Simulation summary

[a mean-field microkinetic model on optB88-vdW//rev-vdW-DF2 (worse than guessing on published processes)] thermal ALD of Ru on Ru(0001) from Ru(CH2CHCH2)2(cod), then O3, doses: 10 Pa for 2 s then 100 Pa for 10 s, with 5 s purges, cod: 1,5-cyclooctadiene (remark: this model missed its lab check; the model has no sink for the precursor's carbon, so any that stays limits growth; no growth of Ru, with solid RuO2 favoured; that may be false, as this functional puts deposition too far uphill): net per-cycle Ru growth at 100 °C = 0.00 atoms/nm², net per-cycle Ru growth at 200 °C = 0.00 atoms/nm², net per-cycle Ru growth at 300 °C = 0.00 atoms/nm²
[a mean-field microkinetic model on rev-vdW-DF2 (worse than guessing on published processes)] thermal ALD of RuSi on Ru/Si-terminated CsCl-type RuSi(110) from Ru(Me-amd)2(CO)2, then Si2H6, doses: 10 Pa for 2 s then 100 Pa for 10 s, with 5 s purges, Me-amd: N,N'-dimethylacetamidinate (remark: this model missed its lab check; growth from the precursor alone may be false; the model has no sink for the precursor's carbon, so any that stays limits growth; no growth of RuSi, with solid Si3N4 favoured; that may be false, as this functional puts deposition too far uphill): net per-cycle Ru growth at 200 °C = 0.00 atoms/nm², net per-cycle Si growth at 200 °C = 0.00 atoms/nm²